DFT results

DFT (r2SCAN) run on Ag3Cu3AlSn [Pm], neutral V_Sn defect, 32-atom supercell finished: density of states within about 0.4 eV of the Fermi level = 0.293 states/eV per atom
DFT (PBE) run on AgSnSe2 [R-3m], neutral Ag_Sn defect, 28-atom supercell finished: density of states within about 0.4 eV of the Fermi level = 0.372 states/eV per atom
SCAN run on Ge-I, neutral H_i defect, 54-atom supercell (remark: doubtful) finished: density of states within about 0.4 eV of the Fermi level = 0.071 states/eV per atom
DFT (PBE) run on rocksalt EuS [Fm-3m] finished: density of states within about 0.4 eV of the Fermi level = 0.883 states/eV per atom, spin polarisation near the Fermi level = 81.53 %, largest spin moment on one atom = 6.564 μB
WC run on Ti4Si3Ge [Pmmm], Nb substituting for Ti (site 1 of 2), 25% Nb finished: density of states within about 0.4 eV of the Fermi level = 0.597 states/eV per atom
revTPSS run on Si2GeSn [P3m1], Ga_Si defect (next to 3 Si and 1 Sn), 25% Ga-doped finished: density of states within about 0.4 eV of the Fermi level = 0.209 states/eV per atom
DFT (LDA) run on Ir2PdCuB2 [Cc] finished: density of states within about 0.4 eV of the Fermi level = 0.367 states/eV per atom
DFT (PBEsol) run on IrCu [P4/mmm], neutral V_Cu defect, 32-atom supercell finished: density of states within about 0.4 eV of the Fermi level = 1.370 states/eV per atom